N3≡Ga• dangling bond near the SiO2/Al0.25Ga0.75N polar-face interfaces, 0.6 Å into the Al0.25Ga0.75N from interface 1, the metal face, (0001), of Al0.25Ga0.75N against SiO2, total charge +1, reaction: Ga-H + H on an anion → bare Ga + H2 by DFT-HSE06 (remark: one path at one site in one model; not checked against measurements) => E(TS) − E(neutral DB) − E(H2, gas) − E(hole at Al0.25Ga0.75N VBM) -2.97 eV, FS energy vs. bare neutral DB, H2(g) and a hole at the Al0.25Ga0.75N VB edge -3.09 eV
N dangling bond (backed by three Al) near the interface of Al2O3 on Al0.25Ga0.75N(0001), 1.1 Å into the Al0.25Ga0.75N from interface 2, the N face, (000-1), of Al0.25Ga0.75N against Al2O3, total charge +1, reaction: among the atoms of N-H + H on an anion, a step that breaks N-H, Al-O and O-H and forms N-H and O-H by DFT-HSE06 (remark: one path at one site in one model; a more direct path may be much lower; not checked against measurements) => E(TS) − E(neutral DB) − E(H2, gas) − E(hole at Al0.25Ga0.75N VBM) -3.14 eV
N dangling bond bonded to two Si, close to the interface of Si3N4 on polar Al0.25Ga0.75N faces, 5.2 Å into the amorphous Si3N4 from interface 1, the metal face, (0001), of Al0.25Ga0.75N against Si3N4, total charge +1, reaction: N-H + H on an anion → bare N + H2 by DFT-r2SCAN (remark: one path at one site in one model; the bonds that change differ from those named; a lower spin state wasn't relaxed; not checked against measurements) => E(TS) − E(neutral DB) − E(H2, gas) − E(hole at Al0.25Ga0.75N VBM) 0.44 eV